copper cobalt sulfide [#227], external pressure of 5 GPa by LDA → electronic density of states near the Fermi level (within about 0.4 eV) 0.451 states/eV per atom
manganese diselenide [#62] by LDA (remark: doubtful: it includes the strain energy of another functional's geometry) → formation enthalpy -0.4 eV atom⁻¹ [experiment: MnSe2 (Pa-3): formation enthalpy = -180.5 kJ/mol (298 K)]
Al1 Cu1 Nb2 [#47], biaxial ε∥ = +2%, (001) plane by PET-MAD-S 1.6 (machine-learned potential) (remark: without LO-TO splitting) → maximum zone-center phonon frequency (no LO-TO splitting) 330 cm-1
Fe1 H6 Pb2 [#225] by GGA-PBE → ν_VRH 0.417
Al3 Ga2 In1 N6 [#8], biaxial ε∥ = +1.2%, (010) plane by PET-OMat-S (machine-learned potential) → mean atomic volume 12 Å3/atom
Li2AgCl3 [Immm], +1.6% biaxial strain in the (100) plane by GGA-PBE → theoretical band gap 2.7 eV
S3 Sb4 Te3 [#12] by PBE+D3(BJ) → lattice parameter along the a axis 19.29 Å, length of lattice vector b 4.081 Å, cell parameter along the c axis 7.055 Å, ρ 5.811 g cm⁻³, mean distance to the closest neighbouring atom 2.797 Å, conventional unit cell angle β 96.18 deg
rock-salt PbTe [Fm-3m] by B3PW91 → theoretical lowest direct bandgap 1.603 eV [experiment: smallest direct gap = 0.32 eV (rocksalt, 300 K)]